When SnC [P63mc] is calculated with SevenNet-l3i5 (machine-learned potential), the volume is 16.4 Å3/atom. We ran PBEsol on ScVSiGe [Pmc21, orthorhombic] (-0.8% (100) biaxial strain) and found that its a-axis lattice constant is 3.721 Å, its unit cell dimension b is 5.026 Å, its c is 6.614 Å, its ρ is 5.279 g/cm3, its mean NN distance is 2.513 Å and its distance from scandium to the closest atom in its first coordination shell is 2.567 Å. We ran SCAN on CrVBi2 [P-3m1, trigonal] and found that its DOS near EF (about ±0.2 eV) is 0.412 states/eV per atom, its average vF is 3.849 10⁵ m/s, its spin polarisation of the electronic states near the Fermi level is 37.67 % and its largest single-site spin moment (m_max) is 3.303 μB. We ran PBE+D3(BJ) on TiSnTe4 [P2/m, monoclinic] and found that its K0 is 38 GPa.